Relaxed structures from a DFT study of Al(N(CH3)2)3 adsorbed on Al-terminated RuAl(100) precovered with 1.9 dmbd per nm²

They can include metastable forms and reference structures, such as a clean host or a free molecule. Learned potentials proposed many of the starting structures, and made any amorphous part.

A slab (Al73C24H48N3Ru54), relaxed in rev-vdW-DF2 with the first 72 atoms held:
202
Lattice="12.6974 0 0 0 12.6974 0 0 0 30" pbc="T T F"
Al 0 0 6
Al 4.233 0 6
Al 8.465 0 6
Al 2.116 2.116 6
Al 6.349 2.116 6
Al 10.581 2.116 6
Al 0 4.233 6
Al 4.233 4.233 6
Al 8.465 4.233 6
Al 2.116 6.349 6
Al 6.349 6.349 6
Al 10.581 6.349 6
Al 0 8.465 6
Al 4.233 8.465 6
Al 8.465 8.465 6
Al 2.116 10.581 6
Al 6.349 10.581 6
Al 10.581 10.581 6
Ru 2.116 0 7.496
Ru 6.349 0 7.496
Ru 10.581 0 7.496
Ru 0 2.116 7.496
Ru 4.233 2.116 7.496
Ru 8.465 2.116 7.496
Ru 2.116 4.233 7.496
Ru 6.349 4.233 7.496
Ru 10.581 4.233 7.496
Ru 0 6.349 7.496
Ru 4.233 6.349 7.496
Ru 8.465 6.349 7.496
Ru 2.116 8.465 7.496
Ru 6.349 8.465 7.496
Ru 10.581 8.465 7.496
Ru 0 10.581 7.496
Ru 4.233 10.581 7.496
Ru 8.465 10.581 7.496
Al 0 0 8.993
Al 4.233 0 8.993
Al 8.465 0 8.993
Al 2.116 2.116 8.993
Al 6.349 2.116 8.993
Al 10.581 2.116 8.993
Al 0 4.233 8.993
Al 4.233 4.233 8.993
Al 8.465 4.233 8.993
Al 2.116 6.349 8.993
Al 6.349 6.349 8.993
Al 10.581 6.349 8.993
Al 0 8.465 8.993
Al 4.233 8.465 8.993
Al 8.465 8.465 8.993
Al 2.116 10.581 8.993
Al 6.349 10.581 8.993
Al 10.581 10.581 8.993
Ru 2.116 0 10.489
Ru 6.349 0 10.489
Ru 10.581 0 10.489
Ru 0 2.116 10.489
Ru 4.233 2.116 10.489
Ru 8.465 2.116 10.489
Ru 2.116 4.233 10.489
Ru 6.349 4.233 10.489
Ru 10.581 4.233 10.489
Ru 0 6.349 10.489
Ru 4.233 6.349 10.489
Ru 8.465 6.349 10.489
Ru 2.116 8.465 10.489
Ru 6.349 8.465 10.489
Ru 10.581 8.465 10.489
Ru 0 10.581 10.489
Ru 4.233 10.581 10.489
Ru 8.465 10.581 10.489
Al 0.032 0.008 11.952
Al 2.101 2.127 11.954
Al 6.353 2.073 11.978
Al 10.597 2.165 11.964
Al 4.237 4.231 11.956
Al 8.466 4.236 11.957
Al 12.692 4.211 11.956
Al 2.126 6.347 11.956
Al 6.349 6.363 11.967
Al 10.571 6.363 11.987
Al 4.234 8.469 11.966
Al 8.475 8.459 11.968
Al 12.685 8.475 11.951
Al 2.131 10.573 11.954
Al 6.351 10.607 12.02
Al 10.564 10.55 11.968
Al 4.266 12.691 12.01
Al 8.404 12.693 11.975
Ru 10.606 0.017 13.353
Ru 6.35 4.253 13.441
Ru 12.695 6.378 13.437
Ru 2.095 0.004 13.482
Ru 4.248 2.128 13.5
Ru 8.479 2.139 13.497
Ru 10.524 4.243 13.529
Ru 2.167 4.265 13.499
Ru 4.213 6.313 13.535
Ru 8.491 6.319 13.522
Ru 2.09 8.426 13.493
Ru 6.354 8.443 13.515
Ru 8.473 10.577 13.532
Ru 12.657 10.566 13.497
Ru 12.674 2.104 13.596
Ru 10.608 8.491 13.565
Ru 4.265 10.591 13.566
Ru 6.315 12.653 13.978
Al 12.691 4.293 14.645
Al 8.591 0.021 14.729
Al 2.142 2.157 14.71
Al 4.204 8.434 14.732
Al 8.499 8.429 14.745
Al 2.085 10.552 14.687
Al 6.369 2.228 14.762
Al 4.027 0.046 14.927
Al 10.518 2.106 14.939
Al 6.351 6.316 14.854
Al 0.003 8.44 14.896
Al 0.022 12.611 14.919
Al 4.292 4.241 15.007
Al 8.419 4.257 15.005
Al 2.06 6.324 14.988
Al 10.645 6.337 14.996
Al 6.398 10.371 15.037
Al 10.599 10.711 14.999
C 0.034 2.446 15.986
H 12.694 3.502 16.413
H 0.997 2.134 16.503
C 11.537 1.713 16.657
C 10.71 11.904 16.739
Al 6.058 12.544 16.663
H 9.789 12.531 16.743
C 11.914 0.196 16.764
H 3.447 10.68 16.944
N 4.093 12.695 16.929
C 4.85 4.327 17.019
C 7.897 4.452 16.985
C 1.528 6.342 16.977
C 11.202 6.33 16.997
N 6.473 10.636 17.029
H 8.528 11.17 16.985
H 0.994 5.393 17.149
H 11.764 5.39 17.11
H 8.655 6.994 17.121
H 2.152 11.887 17.105
H 2.68 1.576 17.192
H 8.554 1.56 17.215
H 5.469 3.427 17.169
H 7.399 3.512 17.266
C 7.013 5.614 17.253
H 4.317 7.277 17.278
C 0.706 7.524 17.323
H 2.472 8.744 17.344
H 4.389 2.041 17.399
C 5.628 5.532 17.353
C 12.016 7.512 17.352
H 10.316 8.839 17.366
C 3.187 11.641 17.397
H 4.762 9.434 17.469
C 3.666 1.247 17.576
H 3.95 4.246 17.649
H 8.819 4.54 17.584
H 2.43 6.32 17.597
H 7.127 7.768 17.55
C 7.828 10.617 17.613
H 10.332 6.259 17.664
C 7.727 6.865 17.696
H 8.208 9.584 17.693
H 10.649 11.338 17.688
H 1.014 9.651 17.802
H 10.761 3.378 17.858
C 1.51 8.675 17.876
C 11.219 2.386 17.997
C 4.849 6.64 18.009
C 11.22 8.634 17.962
C 5.601 9.922 17.979
N 6.757 0.823 18.054
H 11.768 9.575 18.07
H 0.375 11.588 18.086
C 0.002 12.624 18.052
H 0.869 0.593 18.188
C 8.106 1.318 18.193
H 6.176 9.141 18.494
H 3.204 11.534 18.499
H 10.528 1.784 18.603
H 12.131 2.534 18.609
H 5.47 7.284 18.637
H 7.836 11.069 18.621
H 8.772 0.58 18.692
H 3.551 1.115 18.665
H 4.079 6.198 18.657
H 8.139 2.241 18.805
H 8.018 6.803 18.763
H 5.204 10.589 18.761
H 12.051 0.049 18.942
H 1.744 8.495 18.942
H 10.877 8.323 18.967
H 5.225 0.13 19.359
C 6.191 0.65 19.385
H 6.039 1.625 19.893
H 6.866 0.054 20.038

A slab (Al73C24H48N3Ru54), relaxed in rev-vdW-DF2 with the first 72 atoms held:
202
Lattice="12.6974 0 0 0 12.6974 0 0 0 30" pbc="T T F"
Al 0 0 6
Al 4.233 0 6
Al 8.465 0 6
Al 2.116 2.116 6
Al 6.349 2.116 6
Al 10.581 2.116 6
Al 0 4.233 6
Al 4.233 4.233 6
Al 8.465 4.233 6
Al 2.116 6.349 6
Al 6.349 6.349 6
Al 10.581 6.349 6
Al 0 8.465 6
Al 4.233 8.465 6
Al 8.465 8.465 6
Al 2.116 10.581 6
Al 6.349 10.581 6
Al 10.581 10.581 6
Ru 2.116 0 7.496
Ru 6.349 0 7.496
Ru 10.581 0 7.496
Ru 0 2.116 7.496
Ru 4.233 2.116 7.496
Ru 8.465 2.116 7.496
Ru 2.116 4.233 7.496
Ru 6.349 4.233 7.496
Ru 10.581 4.233 7.496
Ru 0 6.349 7.496
Ru 4.233 6.349 7.496
Ru 8.465 6.349 7.496
Ru 2.116 8.465 7.496
Ru 6.349 8.465 7.496
Ru 10.581 8.465 7.496
Ru 0 10.581 7.496
Ru 4.233 10.581 7.496
Ru 8.465 10.581 7.496
Al 0 0 8.993
Al 4.233 0 8.993
Al 8.465 0 8.993
Al 2.116 2.116 8.993
Al 6.349 2.116 8.993
Al 10.581 2.116 8.993
Al 0 4.233 8.993
Al 4.233 4.233 8.993
Al 8.465 4.233 8.993
Al 2.116 6.349 8.993
Al 6.349 6.349 8.993
Al 10.581 6.349 8.993
Al 0 8.465 8.993
Al 4.233 8.465 8.993
Al 8.465 8.465 8.993
Al 2.116 10.581 8.993
Al 6.349 10.581 8.993
Al 10.581 10.581 8.993
Ru 2.116 0 10.489
Ru 6.349 0 10.489
Ru 10.581 0 10.489
Ru 0 2.116 10.489
Ru 4.233 2.116 10.489
Ru 8.465 2.116 10.489
Ru 2.116 4.233 10.489
Ru 6.349 4.233 10.489
Ru 10.581 4.233 10.489
Ru 0 6.349 10.489
Ru 4.233 6.349 10.489
Ru 8.465 6.349 10.489
Ru 2.116 8.465 10.489
Ru 6.349 8.465 10.489
Ru 10.581 8.465 10.489
Ru 0 10.581 10.489
Ru 4.233 10.581 10.489
Ru 8.465 10.581 10.489
Al 4.227 4.222 11.944
Al 0.013 0.002 11.97
Al 8.471 0 11.977
Al 2.099 2.13 11.97
Al 6.35 2.112 11.953
Al 10.585 2.119 11.974
Al 8.476 4.242 11.956
Al 12.692 4.23 11.969
Al 2.103 6.339 11.971
Al 6.355 6.354 11.965
Al 10.579 6.355 11.988
Al 4.234 8.479 11.964
Al 8.467 8.459 11.966
Al 12.689 8.471 11.97
Al 2.105 10.568 11.958
Al 6.347 10.579 11.963
Al 10.58 10.585 11.972
Al 4.254 12.682 11.972
Ru 2.141 0.007 13.458
Ru 10.633 0.012 13.515
Ru 4.218 2.083 13.494
Ru 8.485 2.107 13.491
Ru 12.673 2.084 13.541
Ru 2.11 4.239 13.524
Ru 10.58 4.203 13.542
Ru 6.353 4.264 13.494
Ru 4.226 6.353 13.466
Ru 2.127 8.43 13.502
Ru 6.33 8.431 13.523
Ru 4.232 10.58 13.539
Ru 8.487 10.599 13.499
Ru 6.342 12.695 13.547
Ru 0.025 6.351 13.557
Ru 8.427 6.351 13.563
Ru 10.577 8.512 13.555
Ru 12.645 10.629 13.553
Al 6.351 2.139 14.715
Al 4.233 4.217 14.695
Al 2.094 10.572 14.701
Al 6.367 10.559 14.739
Al 0.003 4.204 14.769
Al 8.456 4.211 14.762
Al 10.578 6.355 14.756
Al 0.016 8.498 14.762
Al 8.446 8.491 14.767
Al 8.495 0.012 14.85
Al 2.116 2.099 14.859
Al 4.22 8.437 14.875
Al 0.12 0.029 15.029
Al 10.554 2.055 15.021
Al 2.175 6.341 15.007
Al 6.26 6.344 15.02
Al 4.207 12.692 14.993
Al 10.541 10.686 15.052
C 0.814 0.199 16.988
C 3.85 0.153 17.033
C 10.248 1.646 17.042
C 5.702 6.398 17.023
C 2.618 6.499 17.013
C 10.222 11.233 17.042
C 9.047 0.814 17.25
C 1.664 1.41 17.231
H 12.642 2.728 17.241
H 5.154 5.457 17.202
H 1.38 11.963 17.16
C 9.031 12.118 17.221
C 3.055 1.36 17.305
H 4.852 2.559 17.306
H 3.099 5.548 17.297
C 4.888 7.604 17.304
C 3.499 7.662 17.285
H 1.817 9.02 17.285
H 7.826 10.349 17.317
H 3.325 11.92 17.301
H 6.87 1.127 17.399
H 11.156 1.133 17.375
H 7.854 2.615 17.366
H 11.154 11.7 17.39
H 6.847 11.833 17.4
H 11.466 8.005 17.469
H 5.343 9.753 17.523
H 4.81 0.186 17.572
H 10.158 2.602 17.585
H 3.385 3.511 17.637
H 6.61 6.391 17.649
H 1.677 6.588 17.582
H 6.741 8.655 17.563
H 10.071 10.295 17.607
H 12.689 0.195 17.721
C 7.825 1.571 17.718
H 1.449 3.559 17.695
H 3.349 9.816 17.724
C 7.804 11.379 17.698
C 3.863 2.535 17.793
C 0.904 2.608 17.767
C 2.778 8.882 17.808
C 5.687 8.76 17.853
H 12.369 9.323 18.266
C 11.891 8.347 18.442
H 12.684 7.62 18.717
H 7.812 1.603 18.824
H 0.658 2.445 18.833
H 9.666 6.828 18.777
H 7.814 11.316 18.802
H 4.044 2.428 18.878
H 2.536 8.737 18.878
H 5.646 8.753 18.956
N 10.873 8.443 19.465
C 10.21 7.172 19.684
H 1.054 11.478 19.706
H 11.99 0.545 19.791
H 10.939 6.376 19.941
H 7.871 8.845 19.948
Al 10.52 9.984 20.316
H 10.397 0.144 20.47
H 9.486 7.238 20.509
H 0.713 9.902 20.477
C 0.509 10.982 20.536
N 11.779 11.243 20.479
H 6.892 10.178 20.606
C 11.477 12.659 20.581
C 7.731 9.486 20.829
N 8.947 10.207 21.145
H 0.952 11.353 21.483
H 11.798 0.386 21.555
H 7.399 8.845 21.672
H 8.007 11.89 22.051
C 8.762 11.107 22.27
H 9.704 11.608 22.532
H 8.409 10.563 23.169

A slab (Al73C24H48N3Ru54), relaxed in rev-vdW-DF2 with the first 72 atoms held:
202
Lattice="12.6974 0 0 0 12.6974 0 0 0 30" pbc="T T F"
Al 0 0 6
Al 4.233 0 6
Al 8.465 0 6
Al 2.116 2.116 6
Al 6.349 2.116 6
Al 10.581 2.116 6
Al 0 4.233 6
Al 4.233 4.233 6
Al 8.465 4.233 6
Al 2.116 6.349 6
Al 6.349 6.349 6
Al 10.581 6.349 6
Al 0 8.465 6
Al 4.233 8.465 6
Al 8.465 8.465 6
Al 2.116 10.581 6
Al 6.349 10.581 6
Al 10.581 10.581 6
Ru 2.116 0 7.496
Ru 6.349 0 7.496
Ru 10.581 0 7.496
Ru 0 2.116 7.496
Ru 4.233 2.116 7.496
Ru 8.465 2.116 7.496
Ru 2.116 4.233 7.496
Ru 6.349 4.233 7.496
Ru 10.581 4.233 7.496
Ru 0 6.349 7.496
Ru 4.233 6.349 7.496
Ru 8.465 6.349 7.496
Ru 2.116 8.465 7.496
Ru 6.349 8.465 7.496
Ru 10.581 8.465 7.496
Ru 0 10.581 7.496
Ru 4.233 10.581 7.496
Ru 8.465 10.581 7.496
Al 0 0 8.993
Al 4.233 0 8.993
Al 8.465 0 8.993
Al 2.116 2.116 8.993
Al 6.349 2.116 8.993
Al 10.581 2.116 8.993
Al 0 4.233 8.993
Al 4.233 4.233 8.993
Al 8.465 4.233 8.993
Al 2.116 6.349 8.993
Al 6.349 6.349 8.993
Al 10.581 6.349 8.993
Al 0 8.465 8.993
Al 4.233 8.465 8.993
Al 8.465 8.465 8.993
Al 2.116 10.581 8.993
Al 6.349 10.581 8.993
Al 10.581 10.581 8.993
Ru 2.116 0 10.489
Ru 6.349 0 10.489
Ru 10.581 0 10.489
Ru 0 2.116 10.489
Ru 4.233 2.116 10.489
Ru 8.465 2.116 10.489
Ru 2.116 4.233 10.489
Ru 6.349 4.233 10.489
Ru 10.581 4.233 10.489
Ru 0 6.349 10.489
Ru 4.233 6.349 10.489
Ru 8.465 6.349 10.489
Ru 2.116 8.465 10.489
Ru 6.349 8.465 10.489
Ru 10.581 8.465 10.489
Ru 0 10.581 10.489
Ru 4.233 10.581 10.489
Ru 8.465 10.581 10.489
Al 2.103 2.129 11.948
Al 0.002 4.212 11.943
Al 10.57 6.341 11.948
Al 0.002 8.483 11.934
Al 2.14 10.572 11.949
Al 8.46 0.002 11.992
Al 12.672 0.015 11.98
Al 6.354 2.073 11.978
Al 10.596 2.1 11.993
Al 4.242 4.232 11.954
Al 8.458 4.229 11.952
Al 2.134 6.351 11.95
Al 6.343 6.366 11.967
Al 4.235 8.469 11.968
Al 8.457 8.462 11.951
Al 6.336 10.607 12.004
Al 10.565 10.595 11.956
Al 4.268 12.692 12.008
Ru 6.346 4.255 13.44
Ru 0.003 6.386 13.42
Ru 2.102 0.005 13.467
Ru 4.25 2.125 13.501
Ru 8.465 2.137 13.509
Ru 2.183 4.279 13.487
Ru 10.529 4.262 13.487
Ru 4.213 6.316 13.542
Ru 8.486 6.319 13.508
Ru 2.096 8.425 13.49
Ru 6.345 8.446 13.521
Ru 10.601 8.412 13.479
Ru 8.417 10.579 13.515
Ru 12.694 10.558 13.492
Ru 12.695 2.134 13.573
Ru 4.27 10.597 13.573
Ru 10.606 12.683 13.61
Ru 6.287 12.655 14.035
Al 0.003 4.316 14.617
Al 2.146 2.171 14.695
Al 4.2 8.437 14.738
Al 8.498 8.428 14.718
Al 2.105 10.546 14.695
Al 10.563 10.491 14.692
Al 8.53 0.029 14.78
Al 6.364 2.243 14.771
Al 6.352 6.318 14.849
Al 10.51 2.231 14.912
Al 12.693 8.436 14.864
Al 0.107 12.636 14.906
Al 3.993 0.041 14.954
Al 4.295 4.245 15.012
Al 8.414 4.268 14.992
Al 2.053 6.332 14.989
Al 10.641 6.315 14.978
Al 6.388 10.366 15.066
C 0.086 2.559 15.979
C 10.584 12.328 16.048
H 0.094 3.621 16.398
H 1.026 2.215 16.513
H 10.605 11.272 16.478
H 9.668 0.007 16.594
C 11.822 0.345 16.622
C 11.563 1.876 16.607
Al 6.018 12.556 16.687
N 4.042 0.018 16.963
C 4.858 4.328 17.032
C 7.908 4.475 16.978
C 1.509 6.384 16.984
C 11.186 6.364 16.976
H 3.323 10.721 17.034
H 11.758 5.434 17.12
H 8.643 7.025 17.104
N 6.462 10.653 17.063
H 8.508 11.235 17.082
H 8.493 1.615 17.235
H 4.231 2.114 17.193
H 5.476 3.429 17.198
H 0.981 5.435 17.174
C 7.014 5.632 17.243
H 2.567 1.494 17.342
H 7.415 3.536 17.267
H 4.35 7.309 17.279
C 0.682 7.568 17.304
C 11.992 7.561 17.303
H 10.262 8.846 17.278
H 2.086 11.981 17.272
C 5.631 5.538 17.355
H 2.457 8.771 17.364
H 7.108 7.789 17.523
H 4.719 9.495 17.476
C 3.131 11.696 17.496
C 3.631 1.29 17.572
H 8.83 4.572 17.576
H 10.315 6.303 17.643
H 2.413 6.383 17.6
H 3.957 4.255 17.663
C 7.716 6.893 17.68
H 8.204 9.618 17.737
H 0.992 9.704 17.742
C 7.805 10.644 17.677
H 10.895 3.532 17.864
C 1.474 8.725 17.86
C 11.181 8.697 17.871
H 11.711 9.654 17.924
H 12.567 11.462 17.932
C 11.254 2.496 17.971
C 4.849 6.645 18.012
C 5.578 9.934 17.997
C 12.216 12.503 17.994
N 6.729 0.822 18.088
C 8.072 1.335 18.215
H 0.34 0.391 18.439
H 10.482 1.943 18.521
H 6.128 9.116 18.48
H 12.151 2.531 18.623
H 4.055 6.205 18.629
H 3.218 11.587 18.593
H 8.763 0.598 18.687
H 3.717 1.268 18.672
H 8.004 6.841 18.748
H 5.465 7.264 18.67
H 7.778 11.069 18.696
H 11.377 12.521 18.72
H 8.103 2.243 18.85
H 5.21 10.588 18.805
H 10.856 8.438 18.896
H 1.663 8.567 18.938
H 5.218 0.099 19.399
C 6.182 0.625 19.423
H 6.03 1.591 19.948
H 6.866 0.023 20.062

A slab (Al73C24H48N3Ru54), relaxed in rev-vdW-DF2 with the first 72 atoms held:
202
Lattice="12.6974 0 0 0 12.6974 0 0 0 30" pbc="T T F"
Al 0 0 6
Al 4.233 0 6
Al 8.465 0 6
Al 2.116 2.116 6
Al 6.349 2.116 6
Al 10.581 2.116 6
Al 0 4.233 6
Al 4.233 4.233 6
Al 8.465 4.233 6
Al 2.116 6.349 6
Al 6.349 6.349 6
Al 10.581 6.349 6
Al 0 8.465 6
Al 4.233 8.465 6
Al 8.465 8.465 6
Al 2.116 10.581 6
Al 6.349 10.581 6
Al 10.581 10.581 6
Ru 2.116 0 7.496
Ru 6.349 0 7.496
Ru 10.581 0 7.496
Ru 0 2.116 7.496
Ru 4.233 2.116 7.496
Ru 8.465 2.116 7.496
Ru 2.116 4.233 7.496
Ru 6.349 4.233 7.496
Ru 10.581 4.233 7.496
Ru 0 6.349 7.496
Ru 4.233 6.349 7.496
Ru 8.465 6.349 7.496
Ru 2.116 8.465 7.496
Ru 6.349 8.465 7.496
Ru 10.581 8.465 7.496
Ru 0 10.581 7.496
Ru 4.233 10.581 7.496
Ru 8.465 10.581 7.496
Al 0 0 8.993
Al 4.233 0 8.993
Al 8.465 0 8.993
Al 2.116 2.116 8.993
Al 6.349 2.116 8.993
Al 10.581 2.116 8.993
Al 0 4.233 8.993
Al 4.233 4.233 8.993
Al 8.465 4.233 8.993
Al 2.116 6.349 8.993
Al 6.349 6.349 8.993
Al 10.581 6.349 8.993
Al 0 8.465 8.993
Al 4.233 8.465 8.993
Al 8.465 8.465 8.993
Al 2.116 10.581 8.993
Al 6.349 10.581 8.993
Al 10.581 10.581 8.993
Ru 2.116 0 10.489
Ru 6.349 0 10.489
Ru 10.581 0 10.489
Ru 0 2.116 10.489
Ru 4.233 2.116 10.489
Ru 8.465 2.116 10.489
Ru 2.116 4.233 10.489
Ru 6.349 4.233 10.489
Ru 10.581 4.233 10.489
Ru 0 6.349 10.489
Ru 4.233 6.349 10.489
Ru 8.465 6.349 10.489
Ru 2.116 8.465 10.489
Ru 6.349 8.465 10.489
Ru 10.581 8.465 10.489
Ru 0 10.581 10.489
Ru 4.233 10.581 10.489
Ru 8.465 10.581 10.489
Al 4.227 4.222 11.943
Al 0.013 0.002 11.97
Al 8.471 -0.001 11.976
Al 2.099 2.129 11.97
Al 6.349 2.112 11.951
Al 10.586 2.118 11.973
Al 8.476 4.243 11.954
Al 12.692 4.232 11.968
Al 2.103 6.34 11.972
Al 6.355 6.355 11.964
Al 10.58 6.356 11.989
Al 4.234 8.479 11.964
Al 8.47 8.46 11.967
Al 12.689 8.472 11.973
Al 2.105 10.568 11.959
Al 6.348 10.579 11.963
Al 10.581 10.584 11.973
Al 4.253 12.682 11.972
Ru 2.139 0.008 13.46
Ru 10.633 0.012 13.515
Ru 4.218 2.084 13.494
Ru 8.485 2.108 13.486
Ru 12.671 2.087 13.539
Ru 2.109 4.239 13.522
Ru 10.58 4.202 13.541
Ru 6.353 4.265 13.492
Ru 4.227 6.353 13.464
Ru 2.128 8.429 13.504
Ru 6.33 8.432 13.522
Ru 4.232 10.579 13.54
Ru 8.491 10.598 13.5
Ru 6.341 12.695 13.546
Ru 0.025 6.352 13.558
Ru 8.428 6.352 13.56
Ru 10.58 8.513 13.563
Ru 12.645 10.631 13.555
Al 6.352 2.139 14.71
Al 4.234 4.218 14.694
Al 2.094 10.572 14.703
Al 6.367 10.56 14.738
Al 8.494 0.014 14.843
Al 0.003 4.204 14.768
Al 8.456 4.212 14.758
Al 10.577 6.353 14.757
Al 0.02 8.499 14.769
Al 8.445 8.489 14.766
Al 2.115 2.101 14.86
Al 4.222 8.435 14.877
Al 0.116 0.037 15.029
Al 10.549 2.053 15.027
Al 2.176 6.336 15.004
Al 6.261 6.344 15.02
Al 4.205 12.694 14.994
Al 10.543 10.69 15.061
C 0.799 0.226 16.985
C 3.836 0.156 17.032
C 10.204 1.657 17.048
C 5.711 6.409 17.019
C 2.622 6.463 17.013
H 7.809 10.357 17.121
C 10.248 11.253 17.056
C 9.011 0.801 17.234
C 1.659 1.429 17.23
H 7.776 2.574 17.234
H 12.645 2.757 17.234
H 5.18 5.462 17.215
H 1.357 11.988 17.163
C 9.034 12.104 17.23
H 6.823 1.069 17.32
C 3.049 1.368 17.307
H 4.847 2.566 17.295
H 3.117 5.515 17.276
C 3.487 7.635 17.285
C 4.876 7.605 17.295
H 3.301 11.927 17.293
H 11.11 1.172 17.427
H 1.735 8.897 17.388
H 11.174 11.761 17.358
H 6.691 8.726 17.48
H 6.86 11.815 17.512
H 4.792 0.177 17.578
C 7.76 1.549 17.641
H 10.073 2.62 17.571
H 6.62 6.425 17.645
H 1.682 6.535 17.588
H 3.251 9.8 17.627
H 5.249 9.761 17.588
H 10.145 10.329 17.65
H 12.674 0.237 17.719
H 3.386 3.512 17.672
H 1.45 3.575 17.719
C 7.827 11.314 17.664
C 3.867 2.534 17.8
C 0.901 2.626 17.771
C 2.749 8.84 17.815
C 5.656 8.772 17.844
H 7.717 1.645 18.741
H 7.919 11.058 18.735
H 0.638 2.448 18.831
H 4.07 2.405 18.879
H 8.518 8.481 18.884
H 2.632 8.743 18.909
H 5.7 8.709 18.948
H 10.283 8.368 19.093
H 1.198 10.666 19.082
H 0.327 8.257 19.644
C 9.33 8.45 19.639
H 0.505 12.006 20.008
C 0.798 10.948 20.073
H 9.533 1.412 20.245
H 9.192 7.514 20.219
H 8.537 12.633 20.326
N 9.32 9.621 20.495
N 12.369 10.12 20.465
C 0.028 8.72 20.607
H 7.2 9.858 20.584
Al 10.707 10.747 20.652
H 1.634 10.869 20.799
C 9.282 0.533 20.873
H 11.881 8.141 21.008
C 8.084 9.746 21.246
N 10.46 12.441 21.174
H 11.822 1.378 21.292
H 0.881 8.594 21.305
H 8.8 0.917 21.796
C 11.457 0.517 21.89
H 7.899 8.853 21.876
H 8.118 10.623 21.91
H 12.324 12.593 22.154
H 11.043 0.932 22.832
